DFT results

rhombohedral AlFe₃O₆ (R32, No. 155), transition: Néel / PBE+U fit to orders / Curie-Weiss temperature by the fit to orders -1161 K